Computed values

crystal  space group  case  theory  remark  result
SrOsIrSe₆  P312  -  HSE06  without LO-TO splitting  highest-frequency Γ mode without LO–TO splitting 239 cm⁻¹
NiCu₂Al  P4/mmm  on the lattice of TiCu2Al  r2SCAN  -  magnetization M 0.00 μ_B/atom
SrCa₂SSe₂  Immm  -3.6% biaxial strain in the (001) plane, other dimensions held  GW (G₀W₀@r²SCAN)  -  theoretical minimum vertical band gap 4.113 eV
Pt₂CuLi  Fm3̄m  -  PBEsol  -  softest optical mode frequency at q = 0 (negative if unstable) 119.0 cm⁻¹
ordered Ba₀.₅Ca₀.₅Te  P4/mmm  -  mTASK  -  theoretical minimum vertical band gap 3.292 eV
Ag2HgSiSeTe3  Cm  -  HSEsol+SOC  -  electron band mass 0.09 mₑ
BaCu₄As₂  Cmmm  +1.2% biaxial strain in the (100) plane  r2SCAN  -  softest optical mode frequency at q = 0 (negative if unstable) 36.65 cm⁻¹
Ta₂CoNi₃  R3̄m  -  vdW-DF-C09  -  heat of formation -0.28 eV atom⁻¹
CsYHgBr₆  P312  at 1 GPa  GW (G₀W₀@PBE)  -  theoretical minimum vertical band gap 3.693 eV
gamma-nickel(II) orthosilicate  -  -  PBEsol+DMFT  -  theoretical VBM–CBM gap 5.93 eV
Au₃AlRh₂S₆  C2/m  -  r2SCAN  -  average ε_∞ 10.22; long-wavelength index of refraction (isotropic average) 3.197
CaNi₂Al  R3̄m  on the lattice of CaNi2Ga  HSE06  -  average DOS within approximately ±0.2 eV of the Fermi level 0.475 states/eV per atom; Fermi velocity averaged over the Fermi surface 5.933 10⁵ m/s
MnNiPdSe₆  P312  -  PBEsol+SOC  not the ground state  magnetization M 0.31 μ_B/atom
Ba₆Sn₂PbGe₃  C2  -  PET-OMat-S (machine-learned potential)  -  volume 38.0 Å3/atom
Pt₅Ag  Cmmm  on the lattice of Pt5Cu  SCAN+rVV10  -  average DOS within approximately ±0.2 eV of the Fermi level 0.901 states/eV per atom
magnesium fluorotitanate (MgTiF₆)  Fm3̄m  -  r²SCAN+D3(BJ)  -  theoretical VBM–CBM gap 5.20 eV
CsSbTeO₆  P312  -  PBEsol  -  elastic Debye temperature θ_D 280.2 K
InGaAl₄P₂As₄  Cm  on the lattice of InGaAl4P2Sb4  PBEsol  -  softest optical mode frequency at q = 0 (negative if unstable) 71.46 cm⁻¹
Hf3Fe2Ni  P4/mmm  +1% uniaxial strain along [100]  PBEsol  -  average DOS within approximately ±0.2 eV of the Fermi level 0.810 states/eV per atom; E(ε) − E(0) 1.153 meV atom⁻¹; σ (uniaxial, tension positive) 2.224 GPa
WVZrSnS₈  P1̄  -  r2SCAN  -  volume 21.7 Å3/atom
Sn₄Ge₇Si  P3m1  -3% biaxial strain in the (0001) plane  WC  -  average DOS within approximately ±0.4 eV of the Fermi level 0.186 states/eV per atom
ordered Mg₀.₅Cd₀.₅S  I4̄2d  -  PBEsol  -  long-wavelength index of refraction (isotropic average) 2.238; birefringence (n_e − n_o) 0.002
Heusler HfCu₂Al  -  -  PET-OMat-S (machine-learned potential)  -  heat of formation -0.33 eV atom⁻¹
TiTaCu₂  Pmmm  -  PBEsol  -  average DOS within approximately ±0.2 eV of the Fermi level 0.944 states/eV per atom; Fermi velocity averaged over the Fermi surface 3.983 10⁵ m/s; Hill shear modulus 55.59 GPa; Young's modulus (Voigt–Reuss–Hill average) 150.0 GPa; ν_H 0.349; longitudinal wave speed c_L in a polycrystal 4.786 km s⁻¹